[r2SCAN meta-GGA] AgAl4 (I4/m), on the lattice of CuAl4: near-Fermi-level density of states (DOS, window half-width ≈ 0.2 eV) = 0.319 states/eV per atom, direction-averaged Drude plasma frequency = 9.645 eV, ab-plane unscreened plasma frequency = 9.233 eV, unscreened plasma frequency along c = 10.42 eV, mean ρ0 × λ over crystal directions = 7.212 10⁻¹⁶ Ω m², in-plane ρ0 × λ (⊥ c) = 7.958 10⁻¹⁶ Ω m²